Computed values

compound & space group & case & functional & remark & result \\
\hline
Si(111), with one H on each top Si atom & - & etch step (*Si)SiF3 + HF(g) + HF(g) → *SiH + HF(g) + SiF4(g) (HF breaking the last Si-Si back bond, with a second HF as the proton's relay; once the site has reacted with 2 HF), 1.15 nm² cell & transition-state theory on ωB97M-V//r²SCAN+rVV10 & r2SCAN+rVV10 missed its lab check on barriers & base-10 logarithm of the forward rate constant in s⁻¹ at 25 °C, with the adsorbed state as the initial state -17.6; base-10 logarithm of the forward rate constant in s⁻¹ at 250 °C, with the adsorbed state as the initial state -5.0; base-10 logarithm of the forward rate constant in s⁻¹ at 600 °C, with the adsorbed state as the initial state 1.8 \\
silicon nitride & P63/m & brittle cleavage parallel to the (10-11) crystallographic plane, β-Si3N4-type structure, cut between atomic planes 0.26 Å apart, with N outermost on both sides & HSE06 on r²SCAN geometries & not checked against measurements; may depend on the slab's thickness & relaxed work of separation W_sep in the 1×1 surface cell (both surfaces combined) 6.10 J/m2 \\
bare W(100) & - & one impact of a neutral 8 eV He atom, incident along the normal, on a line that passes 0.93 Å from W at the top and 1.44 Å from W 1.5 Å below the top, slab at 0 K, depths below the host's highest atom, negative above it & r²SCAN molecular dynamics & one trajectory, not a mean & rise in potential energy 19.6 fs into the simulation 2.13 eV; rise in potential energy 23.6 fs into the simulation 2.87 eV; rise in potential energy 32 fs into the simulation 1.05 eV; rise in potential energy 39.1 fs into the simulation 0.43 eV; rise in potential energy 42.5 fs into the simulation 0.29 eV; rise in potential energy 49.4 fs into the simulation 0.20 eV \\
amorphous In-Ga-Zn oxide (In:Ga:Zn = 2:1:3) & - & O atom (bonded to 2 Ga and 1 Zn at 1.85 to 1.91 Å), defect-free, quenched sample 1 & LAK on r²SCAN geometries & such values missed their lab check; a learned potential made the glass & oxygen-17 quadrupolar coupling C_Q 4.66 MHz \\
a-In–Ga–Zn–O with cation ratio In:Ga:Zn = 2:1:1 & - & In atom (bonded to 5 O at 2.08 to 2.17 Å), defect-free, quenched sample 2 & LAK on r²SCAN geometries & such values missed their lab check, which had only other elements; a learned potential made the glass; the sign means little, as η is near 1 & ¹¹⁵In quadrupole coupling C_Q (eQV_zz/h) 137 MHz \\
clean Cu(111) & - & reaction [C4H4N]* + HfCl4 → Cl* + [C4H4N]HfCl3* at a full inhibitor layer of pyrrole (bound by pyrrole → C4H4N* + ½ H2; 4.0 per nm²), 1.48 nm² cell & r²SCAN+rVV10 & not checked against measurements & adsorbed-product state energy with respect to the isolated reactants -2.36 eV \\
wurtzite ZnO & P63mc & As on Zn's site, charge +2, spin 1/2, about C3v symmetry, nucleus: O with 1 As at 1.86 Å and 3 Zn at 2.09 to 2.14 Å, 1.86 Å from the atom with the most spin, mean of 3 alike & HSE06 & this charge is never the stable one & net p-electron spin within the atom's projector augmented-wave sphere 0.132 electrons \\
InGaZnO4 in a low-density amorphous state at 4.75 g/cm³ & - & In atom (bonded to 6 O at 2.12 to 2.41 Å), defect-free, quenched sample 5 & r2SCAN & such values missed their lab check, which had only other elements; a learned potential made the glass & ¹¹⁵In quadrupole coupling C_Q (eQV_zz/h) 135 MHz; asymmetry parameter η of the electric field gradient tensor 0.80 \\
clean Ru(0001) & - & reaction [C4H10O3P]H* + Hf(NMe2)4 → [C4H10O3P]Hf(NMe2)3* + HNMe2 (Hf(NMe2)4 = tetrakis(dimethylamido)hafnium) at a full inhibitor layer of butylphosphonic acid (bound by BuPO3H2 → PC4H10O3* + ½ H2; 5.7 per nm²), less one molecule per cell,, 1.57 nm² cell, gas at 10 Pa & transition-state theory on r²SCAN+rVV10 & not checked against measurements; a lower path may exist; an inhibitor lifts off the surface, over an unknown barrier; from a constrained structure, not a true saddle; the reference layer relaxed to a lower form; with estimated vibrations & activation energy for reaction out of the adsorbed state from the Arrhenius equation at 250 °C 1.07 eV; log10 A (s⁻¹), reaction from the adsorbed state, 250 °C 8.6; log10 of the surface reaction rate constant relative to the adsorbed state, k in s⁻¹, T = 250 °C -1.7; lg of the reactive collision probability at the surface at 250 °C -15.7 \\
AlCl + NH2 dissociation channel of the isolated AlCl(NH2) molecule & - & - & CCSD(T)//ωB97X-D3(BJ) & not checked against measurements & 0 K bond dissociation energy 2.46 eV \\
amorphous Al2O3 film surface with an areal OH density of 7.2/nm² & - & reaction O-H* + Ru(cymene)(chd) → O-Ru(cymene)(chd·H)* (Ru(cymene)(chd) = (1,3-cyclohexadiene)(p-cymene)ruthenium), 1.11 nm² cell & r²SCAN+rVV10 & this method missed its lab check on barriers; a lower path may exist; crowded by its periodic images; includes a surface proton's move; one patch of a glass that a learned potential made; the saddle may be that of another motion; the slab has a lower form & transition-state energy relative to the adsorbed state 1.03 eV \\
a-In–Ga–Zn–O with cation ratio In:Ga:Zn = 3:1:2 & - & In atom (bonded to 5 O and 1 H; to 6 O without the defect; 2.10 Å from the defect) at an O vacancy holding two H (charge 0; as two H on metals; the missing O was bonded to 2 In and 1 Ga; nearest metals In at 1.8 Å, Ga at 2.1 Å, In at 2.4 Å, Ga at 3.1 Å and Zn at 3.4 Å) & LAK on r²SCAN geometries & such values missed their lab check, which had only other elements; a learned potential made the glass; includes a lasting rearrangement of the glass & ¹¹⁵In quadrupole coupling C_Q (eQV_zz/h) -185 MHz \\
thermal ALD cycle MoO2I2/purge/O2/purge/H2/purge for Mo growth on Mo(321) & - & doses: 10 Pa for 2 s then 100 Pa for 10 s then 100 Pa for 10 s, with 5 s purges & a mean-field microkinetic model on RPBE//rev-vdW-DF2 (worse than guessing on published processes) & this model missed its lab check; every site acts as a step edge in the model; saturation is unsure, as dense layers rebuild the surface; no growth of Mo, with solid Mo4O11 favoured; that may be false, as this functional puts deposition too far uphill & net GPC (Mo, 100 °C) 0.00 atoms/nm²; net GPC (Mo, 200 °C) 0.00 atoms/nm²; net GPC (Mo, 300 °C) 0.00 atoms/nm²; net GPC (Mo, 400 °C) -0.0076 atoms/nm² \\
a-In–Ga–Zn–O with cation ratio In:Ga:Zn = 1:2:1 & - & Ga atom (bonded to 5 O at 1.84 to 2.14 Å), defect-free, quenched sample 1 & r²SCAN with semicore states & such values missed their lab check; a learned potential made the glass & ⁷¹Ga NMR quadrupolar coupling parameter C_Q 15.9 MHz \\
Pca2_1 ZrO2:(Al,Ga) with 6.25% Al and 6.25% Ga on the cation sublattice and 3.12% charge-compensating V_O on the O sublattice & - & stress-free, one quasi-random Zr28Al2Ga2O62 cell & PBEsol & not checked against measurements; the polar phase is strongly distorted & ε_∞ (mean) 5.26 \\
gas-phase reaction ReO3(OiPr) → ReO3H + Me2CO & - & - & CCSD(T)//PBE0-D3(BJ) & not checked against measurements & one-step enthalpic barrier at 298 K 209.4 kJ/mol \\